Simulation summary

AgSc$_{3}$N (P4/mbm) was studied in r²SCAN, where its Sc 3d projected DOS at the Fermi level (states/eV per Sc atom) equals 0.95, its Ag 4d projected DOS at the Fermi level (states/eV per Ag atom) equals 0.065 and its N 2p projected DOS at the Fermi level (states/eV per N atom) equals 0.017. C$_{14}$H$_{10}$ClNO$_{6}$ (P-1) was studied in r²SCAN+rVV10, where its shortest H–O bond length equals 0.99 Å, its shortest H–N bond length equals 1.02 Å, its shortest C–H bond length equals 1.08 Å, its shortest C–O bond length equals 1.22 Å, its distance between nearest carbon atoms equals 1.37 Å and its shortest C–Cl bond length equals 1.74 Å. Within r²SCAN, ScNiBaS$_{3}$ (Cmcm) is found to have a V$_{zz}$ at the Ba nucleus of -4.79 ×10²¹ V/m², an EFG asymmetry parameter η at the Ba site of 0.85, a size of the Ba NMR quadrupolar coupling C$_{Q}$ of 27.4 MHz, a position of the highest-frequency peak in the barium NQR spectrum of 15.2 MHz, a V$_{zz}$ at the Ni nucleus of 9.82 ×10²¹ V/m² and an EFG asymmetry parameter η at the Ni site of 0.34. Within r²SCAN, AgCo$_{2}$Zr$_{6}$ (Immm) is found to have an interband ε$_{2}$ at 3 eV of 16 and an interband ε$_{2}$ at 5 eV of 8.3. SrNbP (P4/nmm) was studied in r²SCAN+rVV10, where its shortest Nb–P bond length equals 2.61 Å and its shortest Sr–P bond length equals 3.10 Å. Within r²SCAN+rVV10, LiPdI$_{4}$O$_{12}$ (P-1) is found to have an average volume per atom of 14 Å3/atom. Within r²SCAN+rVV10, RbHoCdBr6 (P-31c) is found to have an electron band mass of 0.86 m_0. Within r²SCAN, Sc6Sb2As3Te (C2/m) is found to have an elastic stiffness constant C$_{11}$ of 174 GPa, an elastic stiffness constant C$_{12}$ of 32.9 GPa, an elastic stiffness constant C$_{13}$ of 35.0 GPa, an elastic stiffness constant C$_{22}$ of 144 GPa, an elastic stiffness constant C$_{23}$ of 63.9 GPa and an elastic stiffness constant C$_{33}$ of 143 GPa.